Computed values

Task: estimate the r²SCAN on HSE06 geometries result for a Mn atom occupying a Ti lattice site (Mn$_{Ti}$) in anatase TiO$_2$ (I4$_1$/amd) (charge -2, spin 5/2, about D2d symmetry, nucleus: Mn with 6 O at 2.05 to 2.19 Å, part of the defect and with the most spin) (remark: transition-metal guests' couplings missed their lab check; the orbital term is left out, and may be large).
Answer: isotropic ⁵⁵Mn hyperfine coupling a -130 MHz and axial ⁵⁵Mn hyperfine coupling b (A∥ = a + 2b) 1.42 MHz

Task: estimate the r²SCAN on HSE06 geometries result for a Mn atom occupying a Si lattice site (Mn$_{Si}$) in 3C-SiC (F$\bar{4}$3m) (3C polytype, charge -2, spin 5/2, about Td symmetry, nucleus: Mn with 4 C at 2.06 Å, part of the defect and with the most spin) (remark: transition-metal guests' couplings missed their lab check; the orbital term is left out, and may be large).
Answer: isotropic ⁵⁵Mn hyperfine coupling a -35.4 MHz and axial ⁵⁵Mn hyperfine coupling b (A∥ = a + 2b) 0.00 MHz

Task: estimate the PBEsol on HSE06 geometries result for Mn on Mg's site in MgO (Fm-3m) (charge 0, spin 5/2, about Oh symmetry, nucleus: Mn with 6 O at 2.16 Å, part of the defect and with the most spin) (remark: transition-metal guests' couplings missed their lab check; the orbital term is left out, and may be large).
Answer: isotropic ⁵⁵Mn hyperfine coupling a -131 MHz and axial ⁵⁵Mn hyperfine coupling b (A∥ = a + 2b) 0.00 MHz